the study of doping limits (r2SCAN, against HSE06's band edges) gives Co₂Sn₃Te₃ (#148) a n-type doping limit below the conduction-band bottom of -0.058 eV and a p-type doping limit above the valence-band top of -0.30 eV.
r2SCAN+rVV10 gives Ba₈V₂ON₈ (#2) (no spin) a calculated least direct gap of 1.80 eV.
HSE predicts that NaAlSe₂ (#140) has a calculated band gap of 3.21 eV.
HSE predicts that Cu₂GaSe₃ (#9) has a volume of 21.6 Å³ per atom.